Calculated properties

AuFeOS (Cmme) (on the lattice of AuFeOSe) was studied in DFT (PBE), where its magnetic moment equals 0.00 μB/atom.
CuWSe4 (P-1) was studied in DFT (PBE), where its average volume per atom equals 22.3 Å^3/atom.
Within vdW-DF-cx, WMoSe4 (P-6m2) (+3% (0001) biaxial strain) is found to have an average volume per atom of 21.7 Å^3/atom.
Within HSE06@PBE, In6WO12 (R-3) (+1.5% biaxial strain in the (0001) plane, other dimensions held) is found to have a calculated minimum direct band gap of 3.572 eV.
antimony telluride (R-3m) was studied in PET-MAD-S 1.6+D3(BJ) (machine-learned potential), where its lowest zone-center optical phonon frequency (negative if imaginary) equals 51.59 cm-1.
NbReSTe3 (P3m1) was studied in r2SCAN+rVV10, where its density ρ equals 7.905 g/cm³, its ⟨dNN⟩ equals 2.649 Å, its a equals 3.553 Å, its unit cell dimension c equals 13.34 Å and its average nearest-neighbor distance at the 6-coordinate Nb site equals 2.777 Å.
Within HSE06 hybrid DFT, WSn3Se8 (P-3m1) is found to have a calculated VBM–CBM gap of 0.00 eV.
InGa4YN6 (P3m1) was studied in MACE-MPA-0 (machine-learned potential), where its ΔHf equals -0.48 eV atom⁻¹.
HfTiSn2O8 (P3m1) (under uniaxial strain of +0.5% in the [0001] direction) was studied in DFT (PBE), where its average lateral strain equals -0.198 %.
HfZr3N4 (Pm-3m) was studied in PET-OMAD-S (machine-learned potential), where its lowest zone-center optical phonon frequency (negative if imaginary) equals 159.0 cm-1.
Within RPBE, WMoP2Cl2 (P-6m2) is found to have a density of electronic states g(E) within roughly 0.2 eV on either side of the Fermi level of 0.816 states/eV per atom.
MgZnTe2 (P3m1) was studied in DFT (PBEsol) (remark: doubtful), where its ε∞ (isotropic average) equals 7.210.